Computed values

crystal, case, theory, remark, E_CBM(PtS2) − E_CBM(polar layer) [eV], "conduction-band minimum (CBM) energy of PtS2, with the vacuum level below the polar layer set to zero [eV]"
ML PtS2/ML Al2Te3 vdW heterostructure (Al2Te3 in the polar α-In2Se3 phase), "2×2/√3×√3 stacking, 30° rotation, mismatch taken up by the polar layer, its sixfold-coordinated side facing PtS2 and its dipole pointing away", rev-vdW-DF2 with spin-orbit coupling, not checked against measurements, 0.315, -3.325